Computed values

| Formula | Symmetry | System | Theory | Remark | Result |
|---|---|---|---|---|---|
| trigonal Al2Cr3Ti3C4 | P-3m1, #164 | in the unit cell of Ti3Ta3Al2C4 | r2SCAN | - | N(E) within ~0.4 eV of E_F 0.489 states/eV per atom; near-E_F spin polarization 36.91 %; maximum local spin moment 2.100 μ_B |
| monoclinic Al8Ni2PtRu | C2, #5 | - | r2SCAN | - | N(E) within ~0.4 eV of E_F 0.415 states/eV per atom |
| monoclinic MoTi5N6 | C2/m, #12 | -3.6% strain applied along the [001] axis | r2SCAN | - | N(E) within ~0.4 eV of E_F 0.421 states/eV per atom; ΔE vs. the undeformed cell 17.60 meV/atom; uniaxial stress (tension positive) -16.45 GPa |
| rhombohedral SnFe6LiGe3 | R3m, #160 | biaxially strained by -0.8% in the (0001) plane | PBEsol | - | N(E) within ~0.4 eV of E_F 0.779 states/eV per atom; maximum local spin moment 1.674 μ_B; ΔE vs. the undeformed cell 1.326 meV/atom; mean in-plane normal stress in the tension-positive convention -2.450 GPa |
| orthorhombic Al8Cu6IrRu | Cmmm, #65 | +0.5% strain applied along the [100] axis | PBE | - | N(E) within ~0.4 eV of E_F 0.300 states/eV per atom; ΔE vs. the undeformed cell 0.116 meV/atom; uniaxial stress (tension positive) 0.471 GPa |
| thiospinel Co2CuS4 | - | - | r2SCAN | - | N(E) within ~0.4 eV of E_F 0.427 states/eV per atom |
| tetragonal Cu8NiSb3 | I-4m2, #119 | +1% strain applied along the [001] axis | PBE | - | N(E) within ~0.4 eV of E_F 0.377 states/eV per atom |
| TiSnSe4 | Imma | -2.25% biaxial strain in the (001) plane | PBEsol | - | N(E) within ~0.4 eV of E_F 0.355 states/eV per atom; ΔE vs. the undeformed cell 6.652 meV/atom; mean in-plane normal stress in the tension-positive convention -1.944 GPa |
| orthorhombic ReW2O9 | Cmmm, #65 | - | MS2 | - | N(E) within ~0.4 eV of E_F 0.136 states/eV per atom |
| Sr5Si3 | I4/mcm | - | PBEsol | - | N(E) within ~0.4 eV of E_F 0.485 states/eV per atom |
| monoclinic NiSc3Si3 | C2/m, #12 | - | WC | - | N(E) within ~0.4 eV of E_F 0.577 states/eV per atom |
| monoclinic Sn2Ge3Si7 | Cm, #8 | +1.5% strain applied along the [001] axis | LDA | - | N(E) within ~0.4 eV of E_F 0.175 states/eV per atom |
| cubic Ni2FeO4 | Fd-3m, #227 | (001) biaxial strain, ε_∥ = +1.5%, ε_⊥ = 0 | WC | doubtful | N(E) within ~0.4 eV of E_F 0.797 states/eV per atom; ΔE vs. the undeformed cell 6.091 meV/atom; mean in-plane normal stress in the tension-positive convention 6.842 GPa |
| hexagonal Al5W2N7 | P-6m2, #187 | in the unit cell of W2Mo5N7 | r2SCAN | - | N(E) within ~0.4 eV of E_F 0.090 states/eV per atom |
| RuCo2NiSi8 | C2/m | - | PBEsol | - | N(E) within ~0.4 eV of E_F 0.361 states/eV per atom |
| monoclinic WNbSe4 | C2/m, #12 | biaxially strained by -1% in the (100) plane | vdW-DF2 | doubtful | N(E) within ~0.4 eV of E_F 0.472 states/eV per atom |
| trigonal Cu5Au3Sb8 | P-3m1, #164 | biaxially strained by +2% in the (0001) plane | r2SCAN | - | N(E) within ~0.4 eV of E_F 0.421 states/eV per atom; ΔE vs. the undeformed cell 7.075 meV/atom; mean in-plane normal stress in the tension-positive convention 2.811 GPa |
| trigonal Zn5CoO6 | P3m1, #156 | biaxially strained by +2% in the (0001) plane | PBEsol | doubtful | N(E) within ~0.4 eV of E_F 0.185 states/eV per atom; near-E_F spin polarization -84.55 % |
| cubic Al2V3N | P4_132, #213 | biaxially strained by +1% in the (001) plane | LAK | - | N(E) within ~0.4 eV of E_F 0.533 states/eV per atom |
| monoclinic Mo2Hf2S3Te5 | Pm, #6 | - | r²SCAN+D3(BJ) | - | N(E) within ~0.4 eV of E_F 0.336 states/eV per atom |
| hexagonal Nb3CoS6 | P6_322, #182 | - | LDA | - | N(E) within ~0.4 eV of E_F 0.505 states/eV per atom |
| hexagonal InB2Sb3 | P-6m2, #187 | - | LDA | - | N(E) within ~0.4 eV of E_F 0.333 states/eV per atom |
| monoclinic Ni2PdPtSi4 | Pm, #6 | biaxially strained by +2.4% in the (100) plane | PBEsol | - | N(E) within ~0.4 eV of E_F 0.307 states/eV per atom; ΔE vs. the undeformed cell 13.91 meV/atom; mean in-plane normal stress in the tension-positive convention 6.425 GPa |
| trigonal PTaC2 | P3m1, #156 | - | r²SCAN+rVV10 | - | N(E) within ~0.4 eV of E_F 0.191 states/eV per atom |